Computed values

We ran HSE06 on InY2Pd3 (P4/mmm) (remark: without LO-TO splitting) and found that its top optical phonon is 166 cm-1.